First-principles data

| compound | case | functional | remark | result |
|---|---|---|---|---|
| O-vacancy complex with 2 N in place of 2 neighboring O, near the interface between amorphous SiO2 and the amorphous InGaZnO4 beneath it | 3.3 Å into the amorphous InGaZnO4 from interface 1 | HSE | one site in one model; a metastable level; the glass itself may hold the carrier; includes a wider rearrangement of the stack; an unsure charge correction; this method missed its lab check | transition level above valence band of amorphous InGaZnO4 (+5/+4) 2.41 eV; transition level above valence band of amorphous InGaZnO4 (+4/+3) 2.06 eV |
| Zn on Al's site near the interface of amorphous Al2O3 on amorphous InGaZnO4 | 2.0 Å into the amorphous Al2O3 from interface 2, at a site bonded to 4 O | HSE | one site in one model; a metastable level; involves a charge at which the stack's own anions bond to each other; not converged with the cell's size; this method missed its lab check | transition level above valence band of amorphous InGaZnO4 (+1/0) 1.15 eV; transition level below conduction band of amorphous InGaZnO4 (+1/0) 1.47 eV; transition level above valence band of amorphous Al2O3 (+1/0) 0.95 eV; transition level below conduction band of amorphous Al2O3 (+1/0) 4.49 eV |
| interstitial O near the interface of amorphous HfO2 on amorphous InGaZnO4 | 1.1 Å into the amorphous HfO2 from interface 2, bonded to 1 Hf + 1 O + 1 Zn at charge +2, bonded to 3 Hf at charge -2 | HISS | one site in one model; the same calculation in HSE06 missed its lab check | transition level above valence band of amorphous InGaZnO4 (0/-2) 2.91 eV |